First-principles data

Crystal & Case & Theory & Remark & Result \\
\hline
amorphous SiO2 with 4.1 OH per nm² & reaction O-H* + MoO2Cl2 → O-MoO2Cl* + HCl at a full inhibitor layer of 2,2,6,6-tetramethyl-3,5-heptanedione (enol) (bound by Hthd + OH* → C11H19O2* + H2O; 1.4 per nm²), less one molecule per cell,, 1.45 nm² cell & ωB97M-V//r2SCAN+rVV10 & not checked against measurements; one patch of a glass that a learned potential made; the slab has a lower form & transition-state energy (relative to the separated reactants) -0.31 eV; activation barrier (from the adsorbed state) 0.67 eV; reaction energy (from the separated reactants to the adsorbed products) -0.77 eV; reaction energy (from the separated reactants to the separated products) -0.37 eV \\
amorphous Al2O3 with 7.2 OH per nm² & reaction [C2H3O2]* + AlMe2(OiPr) → Me* + [C2H3O2]AlMe(OiPr)* (AlMe2(OiPr) = isopropoxodimethylaluminium) at a full inhibitor layer of acetic acid (bound by AcOH + OH* → C2H3O2* + H2O; 5.4 per nm²), less one molecule per cell,, 1.11 nm² cell & rev-vdW-DF2//r2SCAN+rVV10 & not checked against measurements; an unconfirmed saddle; one patch of a glass that a learned potential made; the reference layer relaxed to a lower form; the slab has a lower form & transition-state energy (relative to the separated reactants) 0.56 eV; activation barrier (from the adsorbed state) 1.95 eV \\
amorphous Si3N4 with 4.3 NH2 and 4.3 NH per 100 Å² of surface & reaction [C2H3O2]* + Mo(CO)6 → [C2H3O2]Mo(CO)5* + CO at a full inhibitor layer of acetic acid (bound by AcOH + NH2* → C2H3O2* + NH3; 4.3 per nm²), less one molecule per cell,, 1.16 nm² supercell & r2SCAN+rVV10 & not checked against measurements; its edge-sharing tetrahedra may be unusually reactive; one patch of a glass that a learned potential made; the slab has a lower form & transition-state energy (relative to the separated reactants) 0.57 eV; activation barrier (from the adsorbed state) 1.20 eV; reaction energy (from the separated reactants to the adsorbed products) 0.03 eV; reaction energy (from the separated reactants to the separated products) 0.20 eV \\
bare W(110) & reaction Mo(CO)6 → Mo(CO)5* + CO* at a full inhibitor layer of ethanethiol (bound by EtSH → C2H5S* + ½ H2; 6.1 per nm²), less one molecule per cell,, 1.48 nm² cell & r2SCAN+rVV10 & not checked against measurements; the inhibitors move aside, over an unknown barrier; the top may be a constrained point on the way into the layer & transition-state energy (relative to the separated reactants) -0.28 eV; shift of the transition-state energy by the inhibitor (inhibited less uninhibited surface, each at its best site) 5.32 eV \\
hydroxylated monoclinic ZrO2 (-111) surface with a bridging OH density of 4.5 nm⁻² & reaction [C4H9S]* + Ru(tmm)(CO)3 → [C4H9S]Ru(tmm)(CO)2* + CO (Ru(tmm)(CO)3 = tricarbonyl(trimethylenemethane)ruthenium) at a full inhibitor layer of butanethiol (bound by BuSH + OH* → C4H9S* + H2O; 3.0 per nm²), less one molecule per cell,, 1.33 nm² supercell & rev-vdW-DF2//r2SCAN+rVV10 & not checked against measurements; an unconfirmed saddle & transition-state energy (relative to the separated reactants) 0.82 eV; activation barrier (from the adsorbed state) 1.64 eV \\
amorphous HfO2 with 6.7 OH per nm² & reaction O-[C6H11]* + Hf(NMe2)4 → O-Hf(NMe2)3* + [C6H11]NMe2 (Hf(NMe2)4 = tetrakis(dimethylamido)hafnium) at a full inhibitor layer of 3-hexyne (bound by hexyne + H* → C6H11*; 2.5 per nm²), less one molecule per cell,, 1.19 nm² cell & optB88-vdW//r2SCAN+rVV10 & not checked against measurements; an unconfirmed saddle; one patch of a glass that a learned potential made & transition-state energy (relative to the separated reactants) -0.08 eV; activation barrier (from the adsorbed state) 1.23 eV \\
clean Ru(0001) surface & reaction Hf(NMe2)4 → C8H23HfN4* + H* (by C-H scission; Hf(NMe2)4 = tetrakis(dimethylamido)hafnium) at a full inhibitor layer of butylamine (bound by BuNH2 → C4H10N* + ½ H2; 2.5 per nm²), 1.57 nm² supercell & optB88-vdW//r2SCAN+rVV10 & not checked against measurements & transition-state energy (relative to the separated reactants) 0.07 eV; activation barrier (from the adsorbed state) 1.29 eV; shift of the transition-state energy by the inhibitor (inhibited less uninhibited surface, each at its best site) 2.80 eV; reaction energy (from the separated reactants to the adsorbed products) -0.41 eV \\
bare TiN(100) & reaction [C4H4N]* + MoO2Cl2 → Cl* + [C4H4N]MoO2Cl* at a full inhibitor layer of pyrrole (bound by pyrrole → C4H4N* + ½ H2; 3.9 per nm²), 1.78 nm² cell & optB88-vdW//r2SCAN+rVV10 & not checked against measurements; its electronic state is in doubt; other bonds change too & transition-state energy (relative to the separated reactants) -1.32 eV; activation barrier (from the adsorbed state) 0.65 eV \\